When Br substituting for Cl in a sheet of TlOCl (1 in 8) is calculated with PBEsol (remark: doubtful), the ionization energy is 7.35 eV.
When the (11-20) WZnN<sub>2</sub> surface (space group #194) (film thickness 4.3 Å) is calculated with mBEEF, the ionization energy is 4.19 eV.
We ran LDA on the (001) SrBa<sub>2</sub>S<sub>3</sub> surface (space group #71) (film thickness 13.2 Å) and found that its ionization energy is 4.00 eV.
We ran HISS+SOC on the (11-20) CdTlAsBr<sub>6</sub> surface (space group #149) (film thickness 6.9 Å) and found that its ionization energy is 7.63 eV.
We ran WC on the (100) RhCs<sub>2</sub>F<sub>4</sub>Cl<sub>2</sub> surface (space group #139) (film thickness 6.9 Å) and found that its ionization energy is 5.83 eV.
We ran PBEsol on the (100) surface of AcZn2VN4 (space group I-42m) (13.4 Å film) and found that its ionization energy is 5.16 eV.
We ran PBEsol on the (100) surface of Rb2KTcO4 (space group I-4) (15.8 Å film) and found that its ionization energy is 2.82 eV.
When the (010) Al<sub>5</sub>P<sub>2</sub>As<sub>2</sub>Sb surface (space group #8) (film thickness 4.0 Å) is calculated with optB86b-vdW, the ionization energy is 5.74 eV.
We ran HISS on the (100) TiCaN<sub>2</sub> surface (space group #59) (film thickness 7.2 Å) and found that its ionization energy is 4.40 eV.
We ran HSE06 on the (010) double perovskite strontium yttrium tantalate surface (film thickness 8.8 Å) and found that its ionization energy is 6.49 eV.
When the (010) AuLaS<sub>2</sub> surface (space group #12) (film thickness 11.5 Å) is calculated with mTASK, the ionization energy is 4.90 eV.
When the (010) face of strontium metasilicate (SrSiO<sub>3</sub>) (space group #33) (film thickness 16.9 Å) is calculated with r2SCAN, the ionization energy is 5.68 eV.
We ran HSE06+D3(BJ) on a freestanding sheet of SbBO<sub>3</sub> (space group #2) (number of layers: 4) and found that its ionization energy is 6.49 eV.
When the (100) BiKO<sub>2</sub> surface (space group #15) (film thickness 15.9 Å) is calculated with r2SCAN, the ionization energy is 5.45 eV.
We ran PBEsol on the (001) gamma-TaNO surface (film thickness 6.4 Å) and found that its ionization energy is 6.06 eV.
We ran LDA on the (100) InNa<sub>4</sub>Br<sub>5</sub> surface (space group #87) (film thickness 9.6 Å) and found that its ionization energy is 5.30 eV.